Simulation summary

PBEsol run on Sc₂InSe [R3̄m] finished: computed band gap = 0.0 eV
r2SCAN+D3(BJ) run on PbBrI [R3̄m], under biaxial strain of +2% in the (0001) plane, other dimensions fixed finished: computed band gap = 2.5 eV
PBEsol run on Ga₃Al₂BP₆ [P3m1] finished: computed band gap = 0.8 eV
HSE06 run on LuY₄ [I4/m] finished: computed band gap = 0.0 eV
HSE06 run on LiLaPtSn [F4̄3m], constrained to the LiScPtSn lattice finished: computed band gap = 1.3 eV
HSE06 run on Sc₂Pt₃Al [R3̄m] finished: computed band gap = 0.0 eV
HSE06+D3(BJ) run on Sr2H4SeS3 [Cm] finished: computed band gap = 4.2 eV
HSE06 run on Mo2SiGe [Cmmm] finished: computed band gap = 0.0 eV